Computed values

Formula; Space group; System; Method; Result
YZr4Ru5(111) surface; P4/mmm; -; r2SCAN; work function 3.8 eV
wolframite-type ScTaO4; -; neutral Sc vacancy, Sc-rich; r2SCAN; defect formation energy 14.5 eV
CdZn3Ge4N8; P1; -; r²SCAN+rVV10; volume 12 Å³/atom
Ni2B(332) surface; I4/mcm; no spin; PBEsol; work function 5.1 eV